Calculated properties

Sr2MnTiO6 (P4/mmm) was studied in r²SCAN+U, where its average on-site force constant of Sr equals 112 N/m, its average on-site force constant of Mn equals 383 N/m, its average on-site force constant of Ti equals 322 N/m and its average on-site force constant of O equals 182 N/m.
Within r²SCAN+U, Na3Co(CO3)2Cl (Fd-3, No. 203) is found to have an average on-site force constant of Na of 51 N/m, an average on-site force constant of Co of 170 N/m, an average on-site force constant of C of 884 N/m, an average on-site force constant of O of 390 N/m and an average on-site force constant of Cl of 40 N/m.
WTe2 (tungsten telluride) (P-6m2, No. 187) was studied in r²SCAN+rVV10, where its average on-site force constant of W equals 284 N/m and its average on-site force constant of Te equals 175 N/m.
Within r²SCAN, MgZrN2 (magnesium zirconium nitride) (Pnma, No. 62) is found to have an average on-site force constant of Mg of 147 N/m, an average on-site force constant of Zr of 369 N/m and an average on-site force constant of N of 223 N/m.
LaRu2As2 (lanthanum ruthenium arsenide) (I4/mmm, No. 139) was studied in r²SCAN, where its average on-site force constant of La equals 68 N/m, its average on-site force constant of Ru equals 213 N/m and its average on-site force constant of As equals 186 N/m.
Within r²SCAN, Ba3Sc2H2O5 (I4/mmm) is found to have an average on-site force constant of Ba of 105 N/m, an average on-site force constant of Sc of 272 N/m, an average on-site force constant of O of 147 N/m and an average on-site force constant of H of 27 N/m.
Within r²SCAN+rVV10, MgPTe3 (C2/m, No. 12) is found to have an average on-site force constant of Mg of 59 N/m, an average on-site force constant of P of 220 N/m and an average on-site force constant of Te of 93 N/m.
Within r²SCAN+U, Cr3B7O13I (F-43c) is found to have an average on-site force constant of Cr of 192 N/m, an average on-site force constant of B of 515 N/m, an average on-site force constant of O of 420 N/m and an average on-site force constant of I of 77 N/m.